vdW-DF gives Al2CO [R-3m, #166] (+2% (11-20) biaxial strain) a strain energy Es of 9.203 meV/atom and a mean biaxial stress (tension positive) of 6.734 GPa.
vdW-DF3-opt2 gives LaH2I [P-3m1, #164] (strained +1.8% in shear between [11-20] and [0001]) a strain energy Es of 0.187 meV/atom and a tangential stress of 0.163 GPa.
r2SCAN gives ordered Mg0.5Zn0.5O [P-4m2, #115] (under biaxial strain of -4.5% in the (001) plane, other dimensions fixed) a strain energy Es of 49.75 meV/atom and a mean biaxial stress (tension positive) of -16.04 GPa.
PBEsol predicts that Li3Sc3Ag3Al2Ga [Imm2, #44] (under biaxial strain of +1% in the (001) plane, other dimensions fixed) has a strain energy Es of 1.821 meV/atom and a mean biaxial stress (tension positive) of 1.730 GPa.